Calculated properties

| Formula | Symmetry | Theory | Mean distance from the Sb site to its 4 nearest neighbours [Å] |
|---|---|---|---|
| InGa₂AlSb₄ | Cm | PBE | 2.740 |
| SbAl2PAs2 | Cm | PBEsol | 2.816 |
| B₆N₅Sb | Cm | PBE | 2.488 |
| BeMnSbCl | Cm | rev-vdW-DF2 | 2.543 |